With vdW-DF2, we obtain for tetragonal LaTi₂Rh₂ (I4/mmm, #139) a density of states within about 0.4 eV of the Fermi energy of 0.933 states/eV per atom.
Calculations on hexagonal Ti₆CuTe₂ (P-62m, #189) with r2SCAN+SOC yield a density of states within about 0.4 eV of the Fermi energy of 0.759 states/eV per atom.
Calculations on Ru incorporated on the Zn sublattice in kesterite Cu₂ZnGeS₄ (1 in every 4 substituted) with r2SCAN+D3(BJ)-ATM yield a total spin magnetic moment of the cell of 2 μB and a max. atomic spin moment ms of 1.232 μB.
With HSE06+D3(BJ), we obtain for a two-dimensional (2D) nanosheet of monoclinic HfTeSe₄ (P2/m, #10) (4L) a calculated minimum direct band gap of 1.313 eV.